Crystal	Space group	Case	Theory	Result
Y3AuZn2	P-3m1	substitutional cadmium impurity at the gold site, on 1 of 6 sublattice sites	r²SCAN	electronic density of states near the Fermi level (within about 0.4 eV) 0.677 states/eV per atom
SnO	Pca21	2D sheet, 2-layer-thick film	r²SCAN+rVV10	average electron effective mass 0.54 m_e